At the HSE06 level, SrCaPt3Zn [R3m] (at 20 GPa) shows a lowest zone-center optical phonon frequency (negative if imaginary) of 89.40 cm-1. According to r2SCAN, Ba2LiO2Br [R-3m] (on the lattice of Sr2LiO2Br) has a lowest zone-center optical phonon frequency (negative if imaginary) of 44.23 cm-1, a mean clamped-ion dielectric constant of 3.410, a long-wavelength refractive index n∞ averaged over polarisation directions of 1.847 and an optical birefringence (extraordinary minus ordinary) of -0.145. According to r2SCAN, Ga2AsBi [R3m, rhombohedral] (remark: metallic, and in good metals electrons carry most of the heat; the lattice part leaves out scattering by electrons, so may be too high) has a lowest zone-center optical phonon frequency (negative if imaginary) of 42.96 cm-1 and a phonon thermal conductivity κph in the plane normal to c at 300 K of 12.75 W/(m·K). At the PBEsol level, Hf2CSi [Pmn21] shows a lowest zone-center optical phonon frequency (negative if imaginary) of 47.28 cm-1. At the r2SCAN level, ordered ZnSnAs1.5Sb0.5 [C2, monoclinic] (-1.6% isotropic strain within the (001) plane) shows a lowest zone-center optical phonon frequency (negative if imaginary) of 57.94 cm-1. At the PBEsol level, Zn3PbSe2Te2 [Cm, monoclinic] shows a lowest zone-center optical phonon frequency (negative if imaginary) of -63.93 cm-1. At the PET-MAD-S 1.6 (machine-learned potential) level, ordered Cd0.75Zn0.25Se0.75Te0.25 [Pm, monoclinic] (-2.4% isotropic strain within the (010) plane) shows a lowest zone-center optical phonon frequency (negative if imaginary) of 34.03 cm-1. At the HSE06 level, Cu2LaMg [Fm-3m, cubic] (+2.4% isotropic strain within the (111) plane) shows a lowest zone-center optical phonon frequency (negative if imaginary) of 54.05 cm-1. According to PBEsol, AlOsO4 [P2_1/c, monoclinic] has a lowest zone-center optical phonon frequency (negative if imaginary) of 160.0 cm-1. According to PET-OMat-S (machine-learned potential), Ga2InN2As [P3m1, trigonal] has a lowest zone-center optical phonon frequency (negative if imaginary) of 56.85 cm-1. At the r2SCAN level, ordered Ca0.8Sr0.2O [I4/m, tetragonal] shows a lowest zone-center optical phonon frequency (negative if imaginary) of 169.7 cm-1, a mean clamped-ion dielectric constant of 3.526, a long-wavelength refractive index n∞ averaged over polarisation directions of 1.878 and an optical birefringence (extraordinary minus ordinary) of -0.001. At the rVV10 level, Mo3NbSe7Te [P3m1, trigonal] (at 4.5 GPa) shows a lowest zone-center optical phonon frequency (negative if imaginary) of 22.19 cm-1. At the HSE06 level, Fe2LaGe2 [I4/mmm, tetragonal] (+1.6% strain along [100], no Poisson relaxation) shows a lowest zone-center optical phonon frequency (negative if imaginary) of 102.0 cm-1. According to PBEsol, PdPtMg2 [I4/mmm, tetragonal] has a lowest zone-center optical phonon frequency (negative if imaginary) of 110.6 cm-1, a phonon-limited basal-plane resistivity at 300 K of 3.435 μΩ cm, a 300 K lattice-scattering resistivity along c of 2.274 μΩ cm, a λe-ph of 0.122 and an electron MFP at 300 K of 45.77 nm. According to PET-MAD-S 1.6+D3(BJ) (machine-learned potential), Cs2CaH2F2 [I4/mmm] (at 1 GPa) has a lowest zone-center optical phonon frequency (negative if imaginary) of 56.46 cm-1. According to MACE-MPA-0+D3(BJ) (machine-learned potential), H4GeNCl3 [R3] (at 2 GPa) has a lowest zone-center optical phonon frequency (negative if imaginary) of 35.19 cm-1. According to r2SCAN, TiMn2CdO6 [R3, rhombohedral] (at the lattice parameters of CdMn2SnO6) has a lowest zone-center optical phonon frequency (negative if imaginary) of 113.7 cm-1. At the MACE-MPA-0 (machine-learned potential) level, AlGa2P2N [Imm2, orthorhombic] shows a lowest zone-center optical phonon frequency (negative if imaginary) of 109.3 cm-1. According to PBEsol, ordered Rb0.5Na0.5MgP [P4mm, tetragonal] has a lowest zone-center optical phonon frequency (negative if imaginary) of 86.44 cm-1. According to PET-OMAD-S (machine-learned potential), Ga2ZnAgSr [I-4m2, tetragonal] has a lowest zone-center optical phonon frequency (negative if imaginary) of 51.92 cm-1. According to PET-OMat-S (machine-learned potential), AlZn3 [P6_3/mmc, hexagonal] has a lowest zone-center optical phonon frequency (negative if imaginary) of 76.11 cm-1. At the CHGNet 0.3.0 (machine-learned potential) level, CaF2-type NiSi2 (-0.75% isotropic strain within the (110) plane) shows a lowest zone-center optical phonon frequency (negative if imaginary) of -167.3 cm-1. At the PBEsol+D3(BJ) level, BaLi2Se2 [P-3m1, trigonal] shows a lowest zone-center optical phonon frequency (negative if imaginary) of 99.39 cm-1. According to PET-OMAD-S (machine-learned potential), hexagonal NbB2 (-1.6% isotropic strain within the (10-10) plane) has a lowest zone-center optical phonon frequency (negative if imaginary) of 410.1 cm-1. According to PBEsol, Mg4CdS5 [R3m] has a lowest zone-center optical phonon frequency (negative if imaginary) of 34.97 cm-1, a mean clamped-ion dielectric constant of 4.479, an average κL at 300 K of 10.76 W/(m·K), a phonon thermal conductivity κph in the plane normal to c at 300 K of 14.24 W/(m·K), an average lattice thermal conductivity of the isotopically pure crystal at 300 K of 11.15 W/(m·K) and a long-wavelength refractive index n∞ averaged over polarisation directions of 2.116. According to PBEsol, PdY [Cmcm, orthorhombic] (-1.2% [010] uniaxial strain) has a lowest zone-center optical phonon frequency (negative if imaginary) of 94.41 cm-1. At the PBEsol level, Al2B3N4Sb [Imm2, orthorhombic] shows a lowest zone-center optical phonon frequency (negative if imaginary) of 65.44 cm-1. At the PET-OMAD-S (machine-learned potential) level, Ca2BaS3 [Immm, orthorhombic] shows a lowest zone-center optical phonon frequency (negative if imaginary) of -51.93 cm-1. At the r²SCAN+D3(BJ)-ATM level, Al2Se5 [I4/m, tetragonal] shows a lowest zone-center optical phonon frequency (negative if imaginary) of 100.6 cm-1, a mean clamped-ion dielectric constant of 8.512, a long-wavelength refractive index n∞ averaged over polarisation directions of 2.918 and an optical birefringence (extraordinary minus ordinary) of -0.749. According to PBEsol, Pd3Ti2ZrSi3 [P3m1, trigonal] has a lowest zone-center optical phonon frequency (negative if imaginary) of 83.72 cm-1. According to SevenNet-0 (machine-learned potential), K5H4F [R-3m, rhombohedral] (strained +3.6% in shear between [0001] and [11-20]) has a lowest zone-center optical phonon frequency (negative if imaginary) of 44.47 cm-1. According to r2SCAN, Pt3Mo [Pmmn, orthorhombic] (+0.8% isotropic strain within the (100) plane) has a lowest zone-center optical phonon frequency (negative if imaginary) of 83.11 cm-1.